Simulation summary

Q: What does r2SCAN+U+rVV10 give for potassium hexachlorotungstate(IV) (I4/mmm)?
A: The average volume per atom is 26.0 A^3/atom.

Q: What does r2SCAN+rVV10 give for TlSrF3 (R3c)?
A: The computed energy band gap is 4.65 eV.

Task: estimate the r2SCAN result for Hf2Pt3 (I4/mmm).
Answer: formation enthalpy -1.18 eV per atom

Q: What does r2SCAN give for K3NiSiO5 (Pc) (remark: the magnetic order is undecided)?
A: The highest magnetic moment on any atom is 0.66 μ_B, the magnetization is 0.07 T and the lowest energy among non-FM spin configurations, referenced to FM is 0.0 meV per magnetic atom.